DFT results

Calculations on HNEt2 adsorbed on β-Si3N4(0001) with 6.0 NH2 and 6.0 NH per nm² (coverage 0.67 per nm², intact) with r²SCAN+rVV10 yield a deformation energy of the surface of 0.01 eV, a deformation energy of the adsorbate of 0.01 eV, an interaction energy of the deformed adsorbate and surface of -0.51 eV and a nonlocal dispersion term of the adsorption energy of -0.26 eV. Calculations on atomic H adsorbed on fluorinated monoclinic HfO2(001), with 7.6 bridging F per nm² (coverage 0.95 per nm²) with r²SCAN+rVV10 (remark: one of several forms of this termination; the surface is metastable, as it has a lower form) yield a deformation energy of the surface of 1.63 eV, an interaction energy of the deformed adsorbate and surface of -2.45 eV, a nonlocal dispersion term of the adsorption energy of -0.07 eV, a zero-point energy change on adsorption of 0.29 eV and a highest harmonic wavenumber of the adsorbate of 3735 cm-1. With r²SCAN+rVV10, we obtain for B2H6 adsorbed on bare TiN(100) (coverage 0.86 per nm², intact) a deformation energy of the surface of 0.04 eV, a deformation energy of the adsorbate of 0.02 eV, an interaction energy of the deformed adsorbate and surface of -0.59 eV and a nonlocal dispersion term of the adsorption energy of -0.25 eV. With r²SCAN+rVV10, we obtain for Si2H6/a-SiO2 (dried surface, strained exposed Si, 1.4 free OH nm⁻²) (coverage 0.69 per nm², intact) (remark: one small patch, and a learned potential made the glass; the surface is metastable, as it has a lower form; at best metastable, as a reacted form is lower in r2SCAN+rVV10) a deformation energy of the surface of 0.01 eV, a deformation energy of the adsorbate of 0.01 eV, an interaction energy of the deformed adsorbate and surface of -0.52 eV and a nonlocal dispersion term of the adsorption energy of -0.31 eV. With r²SCAN+rVV10, we obtain for SiMe3Cl adsorbed on bare NiSi(010), in the setting Pnma, whose b is the shortest axis (coverage 0.89 per nm², intact) (remark: the thin slab distorts; the surface is metastable, as it has a lower form; at best metastable, as a reacted form is lower in r2SCAN+rVV10) a deformation energy of the surface of 0.10 eV, a deformation energy of the adsorbate of 0.04 eV, an interaction energy of the deformed adsorbate and surface of -0.84 eV and a nonlocal dispersion term of the adsorption energy of -0.38 eV. With r²SCAN+rVV10, we obtain for acetylacetone (enol) adsorbed on a free sheet of graphene (coverage 0.77 per nm², intact) a deformation energy of the surface of 0.00 eV, a deformation energy of the adsorbate of 0.00 eV, an interaction energy of the deformed adsorbate and surface of -0.55 eV and a nonlocal dispersion term of the adsorption energy of -0.35 eV. Calculations on NiCp2 adsorbed on hydroxylated anatase TiO2(001), with 4.7 terminal OH per nm² (coverage 0.78 per nm², intact) with r²SCAN+rVV10 (remark: the gap nearly closes, so it's sensitive to the cell and method; the real surface's reconstruction is left out) yield a deformation energy of the surface of 0.04 eV, a deformation energy of the adsorbate of 0.01 eV, an interaction energy of the deformed adsorbate and surface of -0.77 eV and a nonlocal dispersion term of the adsorption energy of -0.41 eV. With r²SCAN+rVV10, we obtain for SiH4/TiO2-terminated tetragonal SrTiO3(001) (clean) (coverage 0.83 per nm², intact) (remark: the real surface's reconstruction is left out) a deformation energy of the surface of 0.90 eV, a deformation energy of the adsorbate of 2.47 eV, an interaction energy of the deformed adsorbate and surface of -4.76 eV, a nonlocal dispersion term of the adsorption energy of -0.22 eV, a zero-point energy change on adsorption of 0.12 eV and a highest harmonic wavenumber of the adsorbate of 2208 cm-1. Calculations on acetylacetone (enol) adsorbed on bare monoclinic ZrO2(-111) (coverage 0.75 per nm², intact) with r²SCAN+rVV10 (remark: at best metastable, as a reacted form is lower in r2SCAN+rVV10) yield a deformation energy of the surface of 1.49 eV, a deformation energy of the adsorbate of 2.54 eV, an interaction energy of the deformed adsorbate and surface of -5.73 eV and a nonlocal dispersion term of the adsorption energy of -0.53 eV. With r²SCAN+rVV10, we obtain for TiF4 adsorbed on bare NiAl(110) (coverage 1.08 per nm², intact) a deformation energy of the surface of 0.42 eV, a deformation energy of the adsorbate of 3.50 eV, an interaction energy of the deformed adsorbate and surface of -5.45 eV, a nonlocal dispersion term of the adsorption energy of -0.35 eV, a zero-point energy change on adsorption of 0.01 eV and a highest harmonic wavenumber of the adsorbate of 713 cm-1. Calculations on MeCHO adsorbed on Mo(110), with half a layer of O in threefold hollows (2×1) (coverage 0.89 per nm², intact) with r²SCAN+rVV10 yield a deformation energy of the surface of 0.22 eV, a deformation energy of the adsorbate of 1.99 eV, an interaction energy of the deformed adsorbate and surface of -3.78 eV and a nonlocal dispersion term of the adsorption energy of -0.38 eV. With r²SCAN+rVV10, we obtain for AlHMe2 adsorbed on bare Rh(111) (coverage 1.01 per nm², intact) (remark: at best metastable, as a reacted form is lower in r2SCAN+rVV10) a deformation energy of the surface of 0.35 eV, a deformation energy of the adsorbate of 3.28 eV, an interaction energy of the deformed adsorbate and surface of -6.17 eV and a nonlocal dispersion term of the adsorption energy of -0.51 eV. Calculations on SiH2Cl2 on an unpassivated Si(100) wafer surface, p(2×2) with buckled dimers (coverage 0.85 per nm², intact) with r²SCAN+rVV10 (remark: at best metastable, as a reacted form is lower in r2SCAN+rVV10) yield a deformation energy of the surface of 0.05 eV, a deformation energy of the adsorbate of 0.04 eV, an interaction energy of the deformed adsorbate and surface of -0.56 eV, a nonlocal dispersion term of the adsorption energy of -0.25 eV, a zero-point energy change on adsorption of 0.01 eV and a highest harmonic wavenumber of the adsorbate of 2307 cm-1. With r²SCAN+rVV10, we obtain for (3-aminopropyl)triethoxysilane adsorbed on bare Co(0001) (coverage 0.68 per nm², intact) (remark: at best metastable, as a reacted form is lower in r2SCAN+rVV10) a deformation energy of the surface of 0.28 eV, a deformation energy of the adsorbate of 0.31 eV, an interaction energy of the deformed adsorbate and surface of -2.81 eV and a nonlocal dispersion term of the adsorption energy of -1.07 eV. With r²SCAN+rVV10, we obtain for SiMe3Cl adsorbed on GaN(0001), with NH2 on three in four of the top Ga atoms and NH3 on the rest (coverage 0.95 per nm², intact) (remark: the slab has an unscreened polarization field) a deformation energy of the surface of 0.01 eV, a deformation energy of the adsorbate of 0.01 eV, an interaction energy of the deformed adsorbate and surface of -0.46 eV and a nonlocal dispersion term of the adsorption energy of -0.27 eV. With r²SCAN+rVV10, we obtain for SiCl4 adsorbed on bare α-MoO3(010) (coverage 0.77 per nm², intact) a deformation energy of the surface of 0.01 eV, a deformation energy of the adsorbate of 0.00 eV, an interaction energy of the deformed adsorbate and surface of -0.35 eV, a nonlocal dispersion term of the adsorption energy of -0.26 eV, a zero-point energy change on adsorption of 0.01 eV and a highest harmonic wavenumber of the adsorbate of 612 cm-1. Calculations on AlMe3-adsorbed Ge(111) slab with one Cl atom on each top Ge atom (coverage 0.80 per nm², intact) with r²SCAN+rVV10 yield a deformation energy of the surface of 0.00 eV, a deformation energy of the adsorbate of 0.01 eV, an interaction energy of the deformed adsorbate and surface of -0.38 eV and a nonlocal dispersion term of the adsorption energy of -0.24 eV. With r²SCAN+rVV10, we obtain for ZrCp(NMe2)3 adsorbed on Ru(0001), with a full layer of H in fcc hollows (coverage 0.99 per nm², intact) (remark: at best metastable, as a reacted form is lower in r2SCAN+rVV10) a deformation energy of the surface of 0.01 eV, a deformation energy of the adsorbate of 0.17 eV, an interaction energy of the deformed adsorbate and surface of -1.20 eV and a nonlocal dispersion term of the adsorption energy of -0.93 eV. Calculations on PH3 on clean Ir(111) (coverage 0.98 per nm², intact) with r²SCAN+rVV10 (remark: at best metastable, as a reacted form is lower in r2SCAN+rVV10) yield a deformation energy of the surface of 0.15 eV, a deformation energy of the adsorbate of 0.08 eV, an interaction energy of the deformed adsorbate and surface of -2.33 eV, a nonlocal dispersion term of the adsorption energy of -0.26 eV, a zero-point energy change on adsorption of 0.11 eV and a highest harmonic wavenumber of the adsorbate of 2427 cm-1. With r²SCAN+rVV10, we obtain for CO adsorbed on a bare Cu2O(111) slab (coverage 0.81 per nm², intact) (remark: distant slab atoms move, so it may depend on the cell's size; the surface is metastable, as it has a lower form) a deformation energy of the surface of 0.29 eV, a deformation energy of the adsorbate of 0.00 eV, an interaction energy of the deformed adsorbate and surface of -1.88 eV, a nonlocal dispersion term of the adsorption energy of -0.11 eV, a zero-point energy change on adsorption of 0.07 eV and a highest harmonic wavenumber of the adsorbate of 2144 cm-1. With r²SCAN+rVV10, we obtain for PCl3 adsorbed on bare W(110) (coverage 0.88 per nm², intact) (remark: at best metastable, as a reacted form is lower in r2SCAN+rVV10) a deformation energy of the surface of 0.16 eV, a deformation energy of the adsorbate of 0.54 eV, an interaction energy of the deformed adsorbate and surface of -3.30 eV, a nonlocal dispersion term of the adsorption energy of -0.54 eV, a zero-point energy change on adsorption of 0.00 eV and a highest harmonic wavenumber of the adsorbate of 495 cm-1. Calculations on SiCl4 adsorbed on fluorinated rutile SnO2(110), with 4.7 terminal F and 4.7 bridging F per nm² (coverage 0.78 per nm², intact) with r²SCAN+rVV10 (remark: at best metastable, as a reacted form is lower in r2SCAN+rVV10) yield a deformation energy of the surface of 0.01 eV, a deformation energy of the adsorbate of 0.00 eV, an interaction energy of the deformed adsorbate and surface of -0.46 eV, a nonlocal dispersion term of the adsorption energy of -0.32 eV, a zero-point energy change on adsorption of 0.01 eV and a highest harmonic wavenumber of the adsorbate of 622 cm-1. Calculations on HCl adsorbed on fluorinated α-Al2O3(0001), with 15.3 bridging F per nm² (coverage 0.73 per nm², intact) with r²SCAN+rVV10 yield a deformation energy of the surface of 0.00 eV, a deformation energy of the adsorbate of 0.00 eV, an interaction energy of the deformed adsorbate and surface of -0.15 eV, a nonlocal dispersion term of the adsorption energy of -0.09 eV, a zero-point energy change on adsorption of 0.02 eV and a highest harmonic wavenumber of the adsorbate of 2961 cm-1. Calculations on HF on clean Ni(111) (coverage 1.20 per nm², intact) with r²SCAN+rVV10 yield a deformation energy of the surface of 0.02 eV, a deformation energy of the adsorbate of 0.01 eV, an interaction energy of the deformed adsorbate and surface of -0.29 eV, a nonlocal dispersion term of the adsorption energy of -0.09 eV, a zero-point energy change on adsorption of 0.02 eV and a highest harmonic wavenumber of the adsorbate of 3733 cm-1.